First-principles data

Ir1 Ni2 Zn4 (I4/mmm); r2SCAN; quadrupole coupling size (Ir) 218 MHz; highest NQR line (Ir) 109 MHz; field gradient Vzz (Zn) 8.75 ×10²¹ V/m²
Au2 Ba1 Ge2 (I4/mmm); r2SCAN; quadrupole coupling size (Au) 39.9 MHz; highest NQR line (Au) 20.0 MHz
F7 Ir1 La1 (P2_1/c); r2SCAN; quadrupole coupling size (Ir) 860 MHz; highest NQR line (Ir) 430 MHz
Al1 Hg2 K1 S4 (I222); r2SCAN+rVV10; quadrupole coupling size (Hg) 583 MHz; highest NQR line (Hg) 293 MHz
Au1 Pd1 Te4 (P2/m); r2SCAN+rVV10; quadrupole coupling size (Au) 278 MHz; highest NQR line (Au) 142 MHz
Al4 Au1 Ru1 Y2 (Amm2); r2SCAN; quadrupole coupling size (Au) 263 MHz; highest NQR line (Au) 132 MHz
Au2 Pd5 Ti1 (I4/mmm); r2SCAN; quadrupole coupling size (Au) 47.2 MHz; highest NQR line (Au) 23.6 MHz
Bi2 Ir1 Sr6 (P-62m); r2SCAN+rVV10; quadrupole coupling size (Bi) 1.68 MHz; highest NQR line (Bi) 0.280 MHz
SrAuZn (Pnma); r2SCAN; quadrupole coupling size (Au) 171 MHz; highest NQR line (Au) 85.8 MHz
Ba1 Pd1 Sr3 (Pmn2_1); r2SCAN+rVV10; quadrupole coupling size (Pd) 53.1 MHz; highest NQR line (Pd) 15.4 MHz
Au1 Ca1 Si1 (C2/m); r2SCAN; quadrupole coupling size (Au) 307 MHz; highest NQR line (Au) 155 MHz
Cu1 Ir1 Pt1 Zr1 (Pmmm); r2SCAN; quadrupole coupling size (Ir) 373 MHz; highest NQR line (Ir) 202 MHz; field gradient Vzz (Pt) 21.8 ×10²¹ V/m²; field gradient's asymmetry (Pt) 0.05